Computed values

Q: What does PBEsol give for a neutral Fe vacancy (next to 2 Fe, 6 Ni and 4 Pt) in Fe4Pt3Ni5 (Pm) (24-atom cell, from the pure elements)?
A: The defect formation energy is 1.65 eV.

Q: What does PBEsol give for UMo2O6 (No. 12)?
A: The energy of formation is -2.36 eV per atom.

Task: estimate the rSCAN result for TiV2Ta3Ge3 (No. 38).
Answer: net moment 0.36 μB per atom

Task: estimate the rev-vdW-DF2 result for the (100) LaPtGa2Al surface (No. 44) (17.0 Å thin film) (remark: doubtful: it includes the strain energy of another functional's geometry).
Answer: surface energy 1.39 J/m²

Q: What does EAM (force field) give for WPd7Pt (Imm2)?
A: The shear modulus (Hill average) is 44.66 GPa, the Young's modulus (Hill average) is 124.2 GPa, the highest zone-centre vibration of the computed cell is 186.2 cm⁻¹, the energy of mixing from WPt8 and WPd8 in the I4/mmm structure is 11.03 meV/atom, the Poisson's ratio (Hill average) is 0.391 and the longitudinal speed of sound in a polycrystal is 4.255 km/s.

Q: What does PBEsol give for Mg3RhPt2 (P-3m1)?
A: The density of states within about 0.4 eV of the Fermi level is 0.244 states/eV per atom.

Q: What does HSE06 give for InAlN2 (Pna21)?
A: The lattice constant a is 5.708 Å, the lattice constant b is 6.632 Å, the lattice constant c is 5.347 Å, the density is 5.572 g/cm³, the mean distance to the nearest neighbour is 1.951 Å and the shortest distance between two atoms is 1.881 Å.

Task: estimate the PET-OMAD-S (machine-learned potential) result for the (100) surface of AuPb3 (I-42m) (9.0 Å film).
Answer: surface energy 0.52 J/m²